DFT results

the Σ17 (223)[1-10] symmetric tilt grain boundary in fcc Ag; r2SCAN + Landauer transport (remark: this method missed its lab check; a lower structure may exist); specific resistance: 0.163 fΩ m²; mean electron reflection probability: 12.3 %; Landauer conductance per area: 0.7574 ×10¹⁵ S/m²
orthorhombic Cu4Sc3Si4 (Immm, #71), r2SCAN structure, axes a < b < c; HSE06 + Boltzmann transport with a constant mean free path (remark: the same calculation in r2SCAN missed its lab check; so anisotropic that a polycrystal's value can lie far from the mean); apparent carrier density from the size of the mean Hall coefficient at 295 K: 0.768 ×10²² cm⁻³; Hall mobility at 295 K per nm of mean free path: 2.84 cm²/(V s)
CCCC* → CCC* + C* step on the tetragonal MoSi2(112) surface with Si termination; harmonic transition-state theory on r2SCAN+rVV10//rev-vdW-DF2 (remark: the same calculation in rev-vdW-DF2 missed its lab check on barriers; the surface itself rearranges); log10 of the backward rate constant in s⁻¹ (300 °C, per site at unit coverages): 0.2
clean ZrN(100), etch step SF6(g) → 2 F (each on 1 Zr) + SF4 (on 1 Zr), where the SF4 is held only through its F, with no bond from its S to the surface (SF6 breaking its S-F bond), 1.36 nm² cell; RPBE//r2SCAN+rVV10 (remark: not checked against measurements; its electronic state is in doubt); reaction energy (from the separated reactants to the product): -6.39 eV
Sb substituting for Si at the (101) twin boundary in MnP-type NiSi, one solute atom per 1.01 nm²; DFT-PBEsol (remark: not checked against measurements); segregation energy from a substitutional site in bulk NiSi (negative if bound) (most stable site): -0.73 eV
β-N4Si3 (P63/m, #176), nitrogen vacancy defect (Vac(N)), charge -2, spin 1/2, on the N site with 3 Si at a mean 1.74 Å, about Cs symmetry, nucleus: Si with 3 N at 1.79 to 1.82 Å and 1 Si at 2.47 Å, 2.47 Å from the atom with the most spin, mean of 2 alike; DFT-HSE06; net spin on the atom (in its Voronoi cell): 0.187 electrons; net s spin on the atom (in its PAW sphere): 0.009 electrons; net p spin on the atom (in its PAW sphere): 0.033 electrons; net d spin on the atom (in its PAW sphere): 0.022 electrons
COS precursor or reactant on an unpassivated α-Al2O3(0001) surface, coverage 0.73 per nm², intact; HSE06-D3//r2SCAN+rVV10 (remark: not checked against measurements); adsorption energy (negative if bound): -1.59 eV
clean TiN(100), reaction C5H4N* + H2 → pyridine + H* at a full inhibitor layer of pyridine (bound by pyridine → C5H4N* + ½ H2; 4.5 per nm²), 1.78 nm² cell; r2SCAN+rVV10 (remark: this method missed its lab check on layers' densities and losses); activation barrier (from the adsorbed state): 0.65 eV; transition-state energy (relative to the separated reactants): 0.47 eV; reaction energy (from the separated reactants to the adsorbed products): -0.50 eV; reaction energy (from the separated reactants to the separated products): 0.79 eV; desorption energy of the gaseous product: 1.29 eV
Cl adatom on free-standing penta-PdSe2 monolayer; rev-vdW-DF2 (remark: such values missed their lab check); transition level above valence band (+1/0): -0.19 eV; transition level below conduction band (+1/0): 1.58 eV; transition level relative to the vacuum level (+1/0): -5.78 eV; transition level above valence band (0/-1): 0.86 eV; transition level below conduction band (0/-1): 0.53 eV; transition level relative to the vacuum level (0/-1): -4.74 eV
gaseous HfClBr⁻, doublet, anion of: bromochlorohafnium; ωB97X-D3(BJ); Hf-Cl distance: 2.404 Å; Hf-Br distance: 2.560 Å; Br-Hf-Cl angle: 180 degrees
HCl-induced splitting of GeH2(OH)-TeGeH3 (GeTe model cluster) at its Ge–Te bond under aqueous conditions, 3 further explicit waters, etchant at 1 mol/L, its parts already together, direct path with no adduct; PBE0-D3(BJ)/SMD//B3LYP-D4 (remark: this method missed its lab check; the change with temperature is unreliable); log10 of the Eyring rate per bond in s⁻¹ (80 °C, 1 mol/L of preassociated etchant): 3.7
alpha-quartz SiO2 (P3221), vacancy of Si next to interstitial Li, charge -2, spin 1/2, about C1 symmetry, nucleus: O with 2 Si at 1.61 to 1.64 Å, 2.62 Å from the atom with the most spin; PBEsol on HSE06 geometries (remark: HSE06, which gave the structure, may spread the hole too far); isotropic ¹⁷O hyperfine coupling a: -13.4 MHz; axial ¹⁷O hyperfine coupling b (A∥ = a + 2b): -2.88 MHz; quadrupole coupling eQVzz/h of ¹⁷O: -5.22 MHz; net spin on the atom (in its Voronoi cell): 0.018 electrons
diamond cubic Si (Fd-3m), interstitial Hf, charge +2, spin 1, about C3v symmetry, nucleus: Si with 4 Si at 2.35 to 2.52 Å and 1 Hf at 2.78 Å, 2.78 Å from the atom with the most spin, mean of 3 alike; r2SCAN on HSE06 geometries (remark: the ground state is unsure); net spin on the atom (in its Voronoi cell): 0.082 electrons
gas-phase dissociation SnF4(NMe3) → SnF4 + NMe3; ωB97M-V//ωB97X-D3(BJ) (remark: not checked against measurements); bond dissociation energy at 0 K: 1.48 eV
reaction step from Al(CH3)3F* and MoF4* to Al(CH3)2F* and Mo(CH3)F4* on the Mo(110) facet; r2SCAN+rVV10//rev-vdW-DF2 (remark: the same calculation in rev-vdW-DF2 missed its lab check); activation barrier from the separately adsorbed reactants: 0.97 eV
AlBrI2(a) → AlBrI(a) + I(a) on the Al-terminated (110) face of Al3Ta; rev-vdW-DF2; Al-I distance in the transition state (breaking bond): 4.72 Å; magnitude of the transition state's imaginary frequency (rigid slab): 18 cm-1; net Bader charge on the adsorbate in the transition state: -1.10 e; zero-point correction to the forward barrier: 0.00 eV